Simulation summary

| crystal | system | functional | remark | ΔE_rxn [eV] |
|---|---|---|---|---|
| threefold-coordinated Si atom (O_3≡Si•) near the interface of SiO2 on polar 4H-SiC faces | 4.6 Å into the amorphous SiO2 from interface 1, the Si face, (0001), of 4H-SiC against SiO2, total charge 0, reaction: Si-F + H2O → Si-OH + HF | r2SCAN+rVV10 | one path at one site in one model; not checked against measurements | 0.42 |